Computed values

We ran DFT-HSE06 on a (001)-oriented Ni1 Ru2 surface (space group Cmcm) (film thickness 10.5 Å) and found that its computed band gap is 0.00 eV.
When In1 Ni2 Sn3 (space group P42/mcm) is calculated with DFT-HSE06, the computed band gap is 0.00 eV.
We ran SCAN+rVV10 on Au1 La1 Pt1 Si2 (space group P4/nmm) and found that its computed band gap is 0.00 eV.
We ran DFT-HSE06 on the (11-20) surface of Al2AsSb (space group P3m1) (8.3 Å film) and found that its computed band gap is 1.90 eV.